[SevenNet-l3i5+D3(BJ) (machine-learned potential)] Rh2O3(II)-type Al2O3, (100)-oriented surface, 10.6-Å-thick slab: surface energy σ = 1.81 J m-2 [measured: Al2O3 (phase not stated): mean surface energy = 0.905 J/m² (polycrystal)]
[DFT-PBEsol] HfZrTi2Si4 [Pm, #6]: unit cell dimension a = 5.121 Å, b = 3.692 Å, unit-cell edge length c = 6.671 Å, mass density = 6.291 g/cm³, mean nearest-neighbour (NN) spacing = 2.519 Å, mean bond length at the Hf site for 7-fold coordination = 2.738 Å